{"formula": "MoCl4(ads) → MoCl3(ads) + Cl(ads) on Mo(321) at a CH3 precoverage of 7.2 nm⁻²", "case": "simulation cell of 1.11 nm² in the surface plane", "xc": "rev-vdW-DF2", "remark": "this method missed its lab check on clean surfaces' barriers; the layer rearranges into a higher form than its reference, and a lower one may exist; an adsorbed state may be short-lived; the saddle has no imaginary mode on a rigid slab; the search may have missed a lower arrangement of the layer", "reaction barrier measured from the adsorbed reactant [eV]": 0.33}
{"formula": "reaction cyclo[CH2CH2CH2CH2CH]* → cyclo[CH2CH2CH2CHCH]* + H* on Si-terminated Mo5Si3(110)", "xc": "RPBE//rev-vdW-DF2", "reaction barrier measured from the adsorbed reactant [eV]": 1.27}
{"formula": "reaction Ti(N(CH3)2)2Cl2* → Ti(N(CH3)2)Cl2* + N(CH3)2* on Si-terminated C54-TiSi2(111) precovered with 17.6 Ti per nm²", "case": "simulation cell of 1.36 nm² in the surface plane", "xc": "rev-vdW-DF2", "remark": "this method missed its lab check on clean surfaces' barriers; the program warned about an electronic state; an adsorbed state may be short-lived; it may split as it lands", "reaction barrier measured from the adsorbed reactant [eV]": 0.23}
{"formula": "Al(iPr-amd)(C2H5)* → Al(C2H5)* + iPr-amd* on Al-terminated Ni2Al3(10-11)", "case": "iPr-amd: N,N'-diisopropylacetamidinate", "xc": "r²SCAN+rVV10//rev-vdW-DF2", "remark": "the same calculation in rev-vdW-DF2 missed its lab check", "reaction barrier measured from the adsorbed reactant [eV]": 1.28}
{"formula": "AlClI2(ads) → AlI2(ads) + Cl(ads) on Al-terminated D023-ZrAl3(110)", "xc": "optB88-vdW//rev-vdW-DF2", "remark": "the same calculation in rev-vdW-DF2 missed its lab check", "reaction barrier measured from the adsorbed reactant [eV]": 0.09, "apparent activation barrier, referenced to the gas-phase reactant [eV]": -2.38}
{"formula": "the reaction Co(CH2CHCH2)(CO)3* → Co(CH2CHCH2)(CO)2* + CO* on Si-terminated CoSi2(111) precovered with 6.1 CH2CHCH2 per nm²", "case": "1.49 nm² cell", "xc": "rev-vdW-DF2", "remark": "this method missed its lab check on clean surfaces' barriers; the surface itself rearranges; a lower path may have been missed", "reaction barrier measured from the adsorbed reactant [eV]": 1.35, "apparent activation barrier, referenced to the gas-phase reactant [eV]": 0.84}
{"formula": "reaction Rh(acac)(cod)* → Rh(acac)* + cod* on Rh(211) precovered with 7.3 CO per nm²", "case": "1.78 nm² cell, acac: acetylacetonate, cod: 1,5-cyclooctadiene", "xc": "RPBE//rev-vdW-DF2", "remark": "DFT didn't follow the whole path; the reactant is unbound in this method, so this means little", "reaction barrier measured from the adsorbed reactant [eV]": 3.63}
{"formula": "the reaction Ru(hfac)2(CO)2* → Ru(hfac)(CO)2* + hfac* on Ru(0001) precovered with 0.6 hfac per nm²", "case": "1.59 nm² cell, hfac: hexafluoroacetylacetonate", "xc": "RPBE//rev-vdW-DF2", "remark": "an adsorbed state may be short-lived; DFT didn't follow the whole path; the reactant is unbound in this method, so this means little", "reaction barrier measured from the adsorbed reactant [eV]": 0.02}
{"formula": "decomposition of adsorbed AlCl3 to adsorbed AlCl2 and adsorbed Cl on aluminum-terminated Al3Ta(110) with 17.2 preadsorbed aluminum atoms per square nanometer", "case": "simulation cell of 1.4 nm² in the surface plane", "xc": "optB88-vdW//rev-vdW-DF2", "remark": "the same calculation in rev-vdW-DF2 missed its lab check on clean surfaces' barriers; the saddle has no imaginary mode on a rigid slab", "reaction barrier measured from the adsorbed reactant [eV]": 0.18, "apparent activation barrier, referenced to the gas-phase reactant [eV]": -1.04, "transition-state destabilisation relative to the clean surface, both energies referenced to the gas (positive = less stable) [eV]": 0.72}
{"formula": "the reaction CHCHO* → C2H2* + O* on Ir(100)", "xc": "optB88-vdW//rev-vdW-DF2", "remark": "the same calculation in rev-vdW-DF2 missed its lab check", "reaction barrier measured from the adsorbed reactant [eV]": 0.92}
{"formula": "the reaction SiHCl3* → SiCl3* + H* on Ru/Si-terminated CsCl-type RuSi(110) precovered with 14.4 Si per nm²", "case": "0.97 nm² cell", "xc": "r²SCAN+rVV10//rev-vdW-DF2", "remark": "the same calculation in rev-vdW-DF2 missed its lab check on clean surfaces' barriers", "reaction barrier measured from the adsorbed reactant [eV]": 0.94, "apparent activation barrier, referenced to the gas-phase reactant [eV]": 0.52}
{"formula": "CH2NH* → CHNH* + H* on the Al-terminated NiAl(100) surface", "xc": "rev-vdW-DF2", "remark": "this method missed its lab check", "reaction barrier measured from the adsorbed reactant [eV]": 0.78, "apparent activation barrier, referenced to the gas-phase reactant [eV]": -2.06}